Simulation summary

| Formula | Symmetry | System | Theory | Remark | Result |
|---|---|---|---|---|---|
| cubic nickel monoaluminide | Pm-3m | unsupported (100) film with a thickness of 1.29 nm, made, 9-atomic-layer slab, Al termination on both surfaces, ordered F overlayer adsorbed on the upper one at a coverage of 6.1 atoms/nm², 300 K, current ∥ [011] | RPBE on rescaled r2SCAN geometries | not checked against measurements | ballistic-limit G/W 16.4 G₀/nm; ballistic conductance per unit area 0.968 ×10¹⁵ S/m²; Sharvin conductance per unit area relative to the bulk value 0.971; conductivity normalised by its bulk value at the same constant τ 0.887; ballistic conductance relative to the clean film along the same crystal direction 1.01 |
| reaction Rh(C2H4)2(acac)* + H* → Rh(C2H4)2* + Hacac* on Rh(211) | - | Hacac: acetylacetone (enol), acac: acetylacetonate | optB88-vdW//rev-vdW-DF2 | the same calculation in rev-vdW-DF2 missed its lab check; only an estimate, as no saddle converged | activation energy Ea (reference: reactants adsorbed separately) 1.38 eV |
| gaseous MoCl5(OH)⁻ | - | doublet, anion of: pentachloro(hydroxo)molybdenum | ωB97X-D3(BJ) | - | most positive spin population of an individual chlorine atom from Hirshfeld analysis 0.06; Hirshfeld spin on the coordinated OH group -0.02 |
| hexagonal gallium nitride | P6_3mc | Sc_Ga at the (11-20) prismatic stacking fault, displacement vector 1/2[1-101], charge state 0 | DFT-r2SCAN | - | Q_Bader(Sc), site nearest the fault plane 1.90 e; nearest-neighbor distance of Sc on the site nearest the fault plane 2.051 Å; net atomic charge of Sc from Bader analysis, far from the fault 1.90 e; shortest interatomic distance to Sc at a site far from the fault 2.056 Å; ΔV_rel at a site remote from the fault plane 5.7 Å3 |